## substrate-free HfO₂ film with a thickness of 6 cation layers, cut parallel to the (111) plane of the polar Pca21 crystal, polar axis c, with 1 × (OH⁻ added on the positive face and H⁺ added on the negative face), doped with 1 Al for Hf and 1 interstitial H per 45 Å² cell, dopants in the middle layers
LDA on r2SCAN+rVV10 geometries results
remark: not checked against measurements
solution energy E_sol of Al from corundum and H₂O, with release of monoclinic HfO₂: 0.843 eV per Al